AlGa₂Ta (I4/mmm, No. 139) / PBEsol / bulk modulus 139 GPa